DFT results

crystal & space group & theory & result \\
\hline
C$_{10}$H$_9$AuBrNS & P$\bar{1}$, #2 & r2SCAN+rVV10 & N 2p orbital occupancy per atom 3.0; normalized first moment of the occupied N 2p projected density of states about the VBM -6.00 eV; H 1s orbital occupancy per atom 0.7; normalized first moment of the occupied H 1s projected density of states about the VBM -5.38 eV; Au 5d orbital occupancy per atom 9.5; normalized first moment of the occupied Au 5d projected density of states about the VBM -1.94 eV \\
6H-perovskite Ba$_3$CaSb$_2$O$_9$ & - & r2SCAN with spin–orbit coupling & spin splitting ΔE$_{VB}$ 0.00 meV; spin-splitting coefficient α$_{VB}$ 0.00 eV Å; spin splitting Δ$_{CB}$ 0.00 meV; CB spin-splitting coefficient α 0.00 eV Å \\